DFT results

DFT-PBEsol predicts that Pt₅Ni₄Co (space group P4/mmm) (+5.4% shear, axes [110] and [001]) has an average nearest-neighbor distance ⟨d_NN⟩ of 2.536 Å, a min. Pt–1NN distance of 2.531 Å and a longest Pt bond length in the first coordination shell of 2.704 Å.
DFT-PBEsol predicts that Cr₄TiSe₈ (space group P3̄m1) has a formation energy per atom of -0.62 eV atom⁻¹.
DFT-HSE06 predicts that Mn₂Ni₄PtPd (space group Pmmm) (+1.5% (001) biaxial strain) has a total magnetic moment per atom of 1.50 μ_B/atom.
PET-OMAD-S (machine-learned potential) gives Ta7Cu6 (space group R-3m) a cell volume per atom of 14.6 Å3/atom.